First-principles data

Fr2RbAsF6 in Fm-3m was studied in r²SCAN shifted to the HSE06 gap, where its threshold energy for direct absorption of 10 per micrometer equals 5.94 eV, its direct absorption coefficient at 589 nm equals 0.00 per μm and its theoretical maximum power conversion efficiency of a 0.5 μm thick solar cell from direct absorption equals 0.0 %.
tetragonal CsAuCl3 perovskite was studied in r²SCAN+rVV10 shifted to the HSE06 gap, where its threshold energy for direct absorption of 10 per micrometer equals 1.08 eV.
Cs2 Ga1 H6 K1 in Fm-3m was studied in r²SCAN shifted to the HSE06 gap, where its threshold energy for direct absorption of 10 per micrometer equals 4.68 eV, its direct absorption coefficient at 589 nm equals 0.00 per μm and its theoretical maximum power conversion efficiency of a 0.5 μm thick solar cell from direct absorption equals 0.3 %.
Within r²SCAN shifted to the HSE06 gap, C6 Co1 Cs2 Li1 N6 in Fm-3m is found to have a threshold energy for direct absorption of 10 per micrometer of 7.57 eV, a direct absorption coefficient at 589 nm of 0.00 per μm and a theoretical maximum power conversion efficiency of a 0.5 μm thick solar cell from direct absorption of 0.0 %.
Within r²SCAN shifted to the HSE06 gap, O6 Ra2 Ti1 Zr1 in Fm-3m is found to have a threshold energy for direct absorption of 10 per micrometer of 4.28 eV, a direct absorption coefficient at 589 nm of 0.00 per μm and a theoretical maximum power conversion efficiency of a 0.5 μm thick solar cell from direct absorption of 0.1 %.
Br8 K6 Mg1 in Fm-3m was studied in r²SCAN+rVV10 shifted to the HSE06 gap, where its threshold energy for direct absorption of 10 per micrometer equals 6.34 eV, its direct absorption coefficient at 589 nm equals 0.00 per μm and its theoretical maximum power conversion efficiency of a 0.5 μm thick solar cell from direct absorption equals 0.0 %.
Within r²SCAN shifted to the HSE06 gap, PdZrF6 in Fm-3m is found to have a threshold energy for direct absorption of 10 per micrometer of 4.58 eV, a direct absorption coefficient at 589 nm of 0.00 per μm and a theoretical maximum power conversion efficiency of a 0.5 μm thick solar cell from direct absorption of 0.0 %.
F3 Ge1 in Fm-3m was studied in r²SCAN shifted to the HSE06 gap, where its threshold energy for direct absorption of 10 per micrometer equals 5.82 eV, its direct absorption coefficient at 589 nm equals 0.00 per μm and its theoretical maximum power conversion efficiency of a 0.5 μm thick solar cell from direct absorption equals 0.0 %.
K2HfF6 (potassium fluorohafnate) in Fm-3m was studied in r²SCAN shifted to the HSE06 gap, where its threshold energy for direct absorption of 10 per micrometer equals 9.97 eV, its direct absorption coefficient at 589 nm equals 0.00 per μm and its theoretical maximum power conversion efficiency of a 0.5 μm thick solar cell from direct absorption equals 0.0 %.
Within r²SCAN shifted to the HSE06 gap + SOC, Ce1 K2 O6 U1 in Fm-3m is found to have a threshold energy for direct absorption of 10 per micrometer of 4.07 eV, a direct absorption coefficient at 589 nm of 0.00 per μm and a theoretical maximum power conversion efficiency of a 0.5 μm thick solar cell from direct absorption of 0.6 %.
Ca1 Fe1 H6 Na1 in F-43m was studied in r²SCAN shifted to the HSE06 gap, where its threshold energy for direct absorption of 10 per micrometer equals 5.41 eV, its direct absorption coefficient at 589 nm equals 0.00 per μm and its theoretical maximum power conversion efficiency of a 0.5 μm thick solar cell from direct absorption equals 0.7 %.
F6 Hg1 Mg1 Rb2 in Fm-3m was studied in r²SCAN shifted to the HSE06 gap, where its threshold energy for direct absorption of 10 per micrometer equals 6.48 eV, its direct absorption coefficient at 589 nm equals 0.00 per μm and its theoretical maximum power conversion efficiency of a 0.5 μm thick solar cell from direct absorption equals 0.0 %.
Cl10 K4 O1 Os2 in I4/mmm was studied in r²SCAN shifted to the HSE06 gap + SOC, where its threshold energy for direct absorption of 10 per micrometer equals 1.93 eV and its theoretical maximum power conversion efficiency of a 0.5 μm thick solar cell from direct absorption equals 28.6 %.
Within r²SCAN+U shifted to the HSE06 gap, TlUO3 in Pm-3m is found to have a threshold energy for direct absorption of 10 per micrometer of 4.92 eV, a direct absorption coefficient at 589 nm of 0.00 per μm and a theoretical maximum power conversion efficiency of a 0.5 μm thick solar cell from direct absorption of 0.1 %.
alpha-CsCl in Pm-3m was studied in r²SCAN+rVV10 shifted to the HSE06 gap, where its threshold energy for direct absorption of 10 per micrometer equals 7.38 eV, its direct absorption coefficient at 589 nm equals 0.00 per μm and its theoretical maximum power conversion efficiency of a 0.5 μm thick solar cell from direct absorption equals 0.0 %.
perovskite potassium magnesium trifluoride was studied in r²SCAN shifted to the HSE06 gap, where its threshold energy for direct absorption of 10 per micrometer equals 10.37 eV, its direct absorption coefficient at 589 nm equals 0.00 per μm and its theoretical maximum power conversion efficiency of a 0.5 μm thick solar cell from direct absorption equals 0.0 %.